Simulation summary

According to ωB97M(2) with measured sublimation enthalpies and rev-vdW-DF2's formation energy of the solid, the reaction Mo(PF3)6(g) + 4 SiH3Cl(g) → MoSi2(s) + 6 PF3(g) + 2 SiCl2(g) + 6 H2(g) (remark: the same calculation in ωB97M-V missed its lab check) has a reaction enthalpy at 298 K of 4.13 eV.